monoclinic hafnium dioxide (space group P2<sub>1</sub>/c), substitutional Nb impurity at the Hf site paired with a substitutional Si impurity at the Hf site (NbHf–SiHf), charge -1, spin 1, about C1 symmetry, nucleus: Hf with 7 O at 2.04 to 2.26 Å, 3.57 Å from the atom with the most spin / DD-PBE0 on HSE06 geometries (remark: hardly checked against measurements for such a metal; the isotropic part lacks core polarization) / isotropic ¹⁷⁷Hf hyperfine coupling a: 5.95 MHz / axial ¹⁷⁷Hf hyperfine coupling b (A∥ = a + 2b): -0.20 MHz